DFT results

According to HSE06, interstitial O in zinc pyroarsenate (Zn<sub>2</sub>As<sub>2</sub>O<sub>7</sub>) (space group C2/c, monoclinic) (remark: further charges may be stable) has a transition level above valence band (+2/+1) of 1.13 eV, a transition level below conduction band (+2/+1) of 3.07 eV, a transition level above valence band (+1/0) of 2.00 eV, a transition level below conduction band (+1/0) of 2.19 eV, a transition level above valence band (0/-2) of 2.07 eV and a transition level below conduction band (0/-2) of 2.13 eV.
At the r2SCAN with HSE06 band edges level, a Si vacancy in chalcopyrite BeSiAs<sub>2</sub> (remark: further charges may be stable) shows a transition level above valence band (-2/-3) of 1.60 eV and a transition level below conduction band (-2/-3) of 0.06 eV.
According to HSE06, a substitutional Zr impurity at the Y site in YPSe<sub>3</sub>S (space group P-1, triclinic) has a transition level above valence band (+1/0) of 1.48 eV and a transition level below conduction band (+1/0) of 0.66 eV.
According to r2SCAN+rVV10 with HSE06 band edges, antisite Sb on the S sublattice in CdAl<sub>4</sub>Sb<sub>4</sub>S (space group R3m, rhombohedral) has a transition level above valence band (0/-1) of 0.05 eV and a transition level below conduction band (0/-1) of 1.29 eV.
According to HSE06, a substitutional F impurity at the O site in C<sub>17</sub>H<sub>17</sub>ClN<sub>2</sub>O<sub>3</sub> (space group P-1, triclinic) (lattice site 2i, frac. coords [0.21, 0.91, 0.35]) has a transition level above valence band (+1/0) of 1.09 eV, a transition level below conduction band (+1/0) of 2.39 eV, a transition level above valence band (0/-1) of 2.27 eV and a transition level below conduction band (0/-1) of 1.21 eV.
According to HSE06, a substitutional O impurity at the N site in magnesium germanium nitride (MgGeN<sub>2</sub>) (space group Cm, monoclinic) (2a site at (0.44, 0, 0.8)) has a transition level above valence band (+1/0) of 2.72 eV and a transition level below conduction band (+1/0) of 0.04 eV.
According to HSE06, antisite Al on the N sublattice in lithium aluminum nitride (Li<sub>3</sub>AlN<sub>2</sub>) (space group Ia-3, cubic) (Wyckoff position 24d at (0.22, 0, 0.25)) (remark: further charges may be stable) has a transition level above valence band (+4/+3) of 2.20 eV, a transition level below conduction band (+4/+3) of 1.95 eV, a transition level above valence band (+3/0) of 2.63 eV, a transition level below conduction band (+3/0) of 1.52 eV, a transition level above valence band (0/-1) of 3.32 eV and a transition level below conduction band (0/-1) of 0.83 eV.
At the r2SCAN+rVV10 with HSE06 band edges level, Sn on As's site in K2AgAs3Se6 (space group P21/c) (site 4e at 0.39 0.17 0.51) shows a transition level above valence band (+1/0) of 0.34 eV, a transition level below conduction band (+1/0) of 1.80 eV, a transition level above valence band (0/-1) of 0.70 eV and a transition level below conduction band (0/-1) of 1.44 eV.
According to HSE06, a S vacancy in Ge<sub>8</sub>Se<sub>7</sub>S (space group P-1, triclinic) has a transition level above valence band (+2/0) of 0.58 eV, a transition level below conduction band (+2/0) of 0.85 eV, a transition level above valence band (0/-1) of 0.87 eV, a transition level below conduction band (0/-1) of 0.56 eV, a transition level above valence band (-1/-2) of 1.02 eV and a transition level below conduction band (-1/-2) of 0.41 eV.
According to HSE06, interstitial H in BaNb2O6 (space group Pbam) has a transition level above valence band (+1/-1) of 3.86 eV and a transition level below conduction band (+1/-1) of 0.22 eV.
At the HSE06 level, interstitial H in MgCdSe2 (space group R3m) shows a transition level above valence band (+1/-1) of 1.64 eV and a transition level below conduction band (+1/-1) of 0.67 eV.
According to DD-RSH-CAM, interstitial H in GaGeTe (space group R-3m) has a transition level above valence band (+1/-1) of 0.32 eV and a transition level below conduction band (+1/-1) of 0.67 eV.